Calculated properties

1. hafnium orthosilicate (HfSiO4) (I4_1/amd, #141), Ni_Hf, charge 0, spin 1, about C1 symmetry, nucleus: O with 1 Si at 1.62 Å, 1 Ni at 2.12 Å and 1 Hf at 2.17 Å, 2.12 Å from the atom with the most spin: HSE06 hybrid DFT a_iso(¹⁷O) -21.7 MHz, anisotropic ¹⁷O hyperfine coupling constant b (A∥ = a + 2b) -3.17 MHz, e²qQ/h for ¹⁷O 3.52 MHz, asymmetry of the EFG tensor 0.59, integrated spin magnetization in the atom's Voronoi volume 0.028 electrons, atomic s spin population ρs (PAW sphere) 0.005 electrons
2. monoclinic hafnia, In_Hf-H_i, charge +1, spin 1/2, about C1 symmetry, nucleus: O with 2 Hf at 2.06 to 2.09 Å and 1 In at 2.07 Å, 2.72 Å from the atom with the most spin: DD-PBE0 on HSE06 geometries a_iso(¹⁷O) -6.44 MHz, anisotropic ¹⁷O hyperfine coupling constant b (A∥ = a + 2b) -5.65 MHz, e²qQ/h for ¹⁷O -2.87 MHz, integrated spin magnetization in the atom's Voronoi volume 0.031 electrons
3. hexagonal lanthana, N_O-V_O, charge 0, spin 1/2, on the O site with 6 La at a mean 2.73 Å and the O site with 4 La at a mean 2.39 Å, about Cs symmetry, nucleus: O with 4 La at 2.30 to 2.45 Å, 2.3 Å from the atom with the most spin: HSE06 hybrid DFT a_iso(¹⁷O) -4.70 MHz, anisotropic ¹⁷O hyperfine coupling constant b (A∥ = a + 2b) -0.71 MHz, e²qQ/h for ¹⁷O -0.41 MHz, asymmetry of the EFG tensor 0.11, integrated spin magnetization in the atom's Voronoi volume 0.005 electrons, atomic s spin population ρs (PAW sphere) 0.001 electrons
4. anatase TiO2 (I41/amd), Co on Ti's site, charge -1, spin 2, about Cs symmetry, nucleus: O with 2 Ti at 1.86 to 1.94 Å and 1 Co at 1.99 Å, 1.99 Å from the atom with the most spin, mean of 2 alike: DD-PBE0 on HSE06 geometries a_iso(¹⁷O) -17.0 MHz, anisotropic ¹⁷O hyperfine coupling constant b (A∥ = a + 2b) -2.92 MHz, e²qQ/h for ¹⁷O -1.79 MHz, integrated spin magnetization in the atom's Voronoi volume 0.088 electrons
5. monoclinic gallium(III) oxide, Pb_Ga, charge 0, spin 1/2, on the Ga site with 6 O at a mean 2.00 Å, about Cs symmetry, nucleus: O with 2 Ga at 1.83 to 1.93 Å and 1 Pb at 2.20 Å, 2.2 Å from the atom with the most spin, mean of 2 alike: HSE06 hybrid DFT (remark: this charge is never the stable one) a_iso(¹⁷O) -86.4 MHz, anisotropic ¹⁷O hyperfine coupling constant b (A∥ = a + 2b) -24.1 MHz, e²qQ/h for ¹⁷O 4.59 MHz, asymmetry of the EFG tensor 0.59, integrated spin magnetization in the atom's Voronoi volume 0.143 electrons, atomic s spin population ρs (PAW sphere) 0.011 electrons
6. alpha-aluminum oxide (R-3c, #167), La_Al-Mg_Al, charge 0, spin 1/2, about C1 symmetry, nucleus: O with 4 Al at 1.86 to 1.99 Å, 2.74 Å from the atom with the most spin: DD-PBE0 on HSE06 geometries a_iso(¹⁷O) -4.33 MHz, anisotropic ¹⁷O hyperfine coupling constant b (A∥ = a + 2b) -3.67 MHz, e²qQ/h for ¹⁷O 2.36 MHz, integrated spin magnetization in the atom's Voronoi volume 0.019 electrons
7. h-BN (P63/mmc), N on B's site next to O on N's site, at the measured lattice, charge 0, spin 1/2, about Cs symmetry, nucleus: O with 2 B at 1.37 Å, part of the defect, 2.3 Å from the atom with the most spin: r²SCAN on HSE06 geometries (remark: in a test radical the isotropic part was over 25% off the all-electron value) a_iso(¹⁷O) -26.5 MHz, anisotropic ¹⁷O hyperfine coupling constant b (A∥ = a + 2b) -4.91 MHz
8. HZO (HfZrO4) (Pc, #7), W_Hf-O_i, polar orthorhombic phase, Hf and Zr in alternate (001) planes, charge +1, spin 1/2, about C1 symmetry, nucleus: O with 1 W at 1.95 Å, 1 O at 1.97 Å and 2 Zr at 2.31 to 2.53 Å, part of the defect and with the most spin: r²SCAN on HSE06 geometries (remark: this charge is never the stable one; in a test radical the isotropic part was over 25% off the all-electron value) a_iso(¹⁷O) -80.1 MHz, anisotropic ¹⁷O hyperfine coupling constant b (A∥ = a + 2b) -92.7 MHz
9. tetragonal SrTiO3 (I4/mcm), Co on Ti's site, charge +1, spin 1, about C1 symmetry, nucleus: O with 1 Co at 1.76 Å, 1 Ti at 2.25 Å and 4 Sr at 2.68 to 2.81 Å, 1.76 Å from the atom with the most spin: r²SCAN on HSE06 geometries (remark: a lower, rearranged state exists; some of the distortion may be the host's own; in a test radical the isotropic part was over 25% off the all-electron value) a_iso(¹⁷O) -18.4 MHz, anisotropic ¹⁷O hyperfine coupling constant b (A∥ = a + 2b) 13.5 MHz
10. baddeleyite (zirconium dioxide), substitutional vanadium on the Zr site, charge +2, spin 1/2, about C1 symmetry, nucleus: O with 4 Zr at 2.15 to 2.30 Å, 2.54 Å from the atom with the most spin: PBEsol on HSE06 geometries (remark: a lower, rearranged state exists) a_iso(¹⁷O) -3.91 MHz, anisotropic ¹⁷O hyperfine coupling constant b (A∥ = a + 2b) -4.65 MHz, e²qQ/h for ¹⁷O -0.74 MHz, integrated spin magnetization in the atom's Voronoi volume 0.027 electrons
11. α-quartz silicon dioxide (P3_221, #154), S_O-O_i, charge -1, spin 1/2, about C1 symmetry, nucleus: O with 2 Si at 1.57 to 1.71 Å, 2.72 Å from the atom with the most spin: PBEsol on HSE06 geometries (remark: this charge is never the stable one) a_iso(¹⁷O) 0.26 MHz, anisotropic ¹⁷O hyperfine coupling constant b (A∥ = a + 2b) -2.98 MHz, e²qQ/h for ¹⁷O -5.03 MHz, integrated spin magnetization in the atom's Voronoi volume 0.020 electrons
12. zircon (ZrSiO4), La_Zr, charge +1, spin 1, about C1 symmetry, nucleus: O with 1 Si at 1.66 Å and 2 Zr at 2.20 to 2.30 Å, 2.26 Å from the atom with the most spin: r²SCAN on HSE06 geometries (remark: the defect's images may have set the spin's place; in a test radical the isotropic part was over 25% off the all-electron value) a_iso(¹⁷O) -32.0 MHz, anisotropic ¹⁷O hyperfine coupling constant b (A∥ = a + 2b) -27.2 MHz